Task: estimate the r2SCAN meta-GGA result for rock-salt BaS [Fm-3m] (-0.5% biaxial strain in the (001) plane).
Answer: hole effective mass m_h* harmonically averaged over directions 0.622 m₀, elastic strain energy 0.673 meV atom⁻¹ and mean biaxial stress (tension positive) -0.559 GPa

Task: estimate the r2SCAN meta-GGA result for antifluorite Rb2Se [Fm-3m] (remark: doubtful).
Answer: hole effective mass m_h* harmonically averaged over directions 2.655 m₀